DFT results

fluorinated monoclinic HfO2(001), with 7.6 bridging F per nm², C atom (bonded to H, N and C; one of 2 alike) of intact adsorbed pyridine, coverage 0.95 per nm² by r²SCAN ΔSCF on r²SCAN+rVV10 geometries (remark: its lab check passed, but had no case like this; one of several forms of this termination; the surface is metastable, as it has a lower form) => core-level C 1s binding energy (from the vacuum level of the adsorbate-free surface, calibrated to one measured line) 291.73 eV
a-Al2O3 (7.2 F/nm²), C atom (bonded to H, 2 C and Mg; C-C 1.42 Å, C-Mg 2.36 Å; one of 5 alike) of intact adsorbed MgCp2, coverage 0.90 × 10¹⁴ cm⁻² by PBEsol ΔSCF on r²SCAN+rVV10 geometries (remark: its lab check passed, but had no case like this; one small patch, and a learned potential made the glass; the surface is metastable, as it has a lower form; partly dissociated, with a bond stretched by over 18%; a bond of the surface opens) => core-level C 1s binding energy (from the vacuum level of the adsorbate-free surface, calibrated to one measured line) 290.24 eV
bare α-quartz SiO2(0001), closed by siloxane bridges, C atom (in C9H24HfN3; bonded to 2 H, N and C; one of 3 alike) of the adsorbed product of the step Hf(NEtMe)4 → Hf(NEtMe)3* + NEtMe*, coverage 0.70 × 10¹⁴ cm⁻² by PBEsol ΔSCF on r²SCAN+rVV10 geometries (remark: its lab check passed, but had no case like this; the product may have lower forms) => core-level C 1s binding energy (from the vacuum level of the adsorbate-free surface, calibrated to one measured line) 290.93 eV
(-111)-oriented monoclinic ZrO2 after surface hydroxylation (4.5 × 10¹⁴ OH/cm² in bridging sites), C atom (in C4H11N2Zr; bonded to 3 H and N; one of 3 alike) of the adsorbed product of the step O-Zr(NMe2)3* → O-Zr(NMe2)(NMeCH2)* + HNMe2 (earlier: Zr(NMe2)4 binds at O-H and loses NMe2 as HNMe2), coverage 0.75 × 10¹⁴ cm⁻² by PBEsol ΔSCF on r²SCAN+rVV10 geometries (remark: its lab check passed, but had no case like this; the product may have lower forms) => core-level C 1s binding energy (from the vacuum level of the adsorbate-free surface, calibrated to one measured line) 290.05 eV